Simulation summary

monoclinic ordered Hg0.5Zn0.5Se in Cm, monoclinic by PET-MAD-S 1.6 (machine-learned potential) -> heat of formation -0.6 eV/atom
tetragonal Au6Si (gold silicide) in P4/mmm, tetragonal, copper at the gold position (site 2 of 3), 1 of 24 replaced by DFT (LDA) (remark: doubtful: it includes the strain energy of another functional's geometry) -> substitutional energy 0.0 eV
cubic Pd2Ni6N (palladium nickel nitride) in Fm-3m, cubic, (111) face, 4.2 Å thin film by DFT (PBEsol) -> work function Φ 5.3 eV
trigonal Pb2SnSeTe2 in P3m1, trigonal, neutral tellurium self-interstitial, 24 atoms per supercell by hybrid DFT (HSE06) -> calculated width of the largest electronic gap close to EF 0.339 eV, calculated occupied-unoccupied gap 0.339 eV
ZrReS4 in C2/m by DFT (LDA) (remark: doubtful: the cells may differ in a second way, such as a distortion that only some of them made, so their differences needn't come from the stated change) -> calculated bandgap 0.0 eV
GaAl2P3 in C2221 by mBEEF (remark: doubtful: it includes the strain energy of another functional's geometry) -> heat of formation -0.7 eV/atom
hexagonal Sr6PtBi2 intermetallic in P-62m, hexagonal, hafnium at the strontium position (11-fold site), 1 of 18 replaced by DFT (PBEsol) -> DOS within ~0.4 eV of EF 0.670 states/eV per atom
monoclinic CdHgZnS3 (cadmium mercury zinc sulfide) in P21, monoclinic by DFT (PBEsol) -> harmonic mean of the directional hole effective masses 0.255 m₀, modulus of rigidity (Hill average) 21.28 GPa, Young's modulus (Voigt–Reuss–Hill average) 57.65 GPa, Poisson's ratio (Voigt–Reuss–Hill average) 0.355, polycrystalline longitudinal elastic wave velocity vl 4.057 km/s